Crystal  Space group  Method  Result
Mo<sub>2</sub>Ag<sub>6</sub>O<sub>7</sub>F<sub>3</sub>Cl  P3m1  evGW0@r²SCAN  theoretical largest gap near E<sub>F</sub> 3.034 eV; theoretical energy gap between occupied and unoccupied states 3.034 eV
Hf<sub>5</sub>Sc<sub>3</sub>P<sub>8</sub>  R-3m  PBEsol  heat of formation -1.44 eV/atom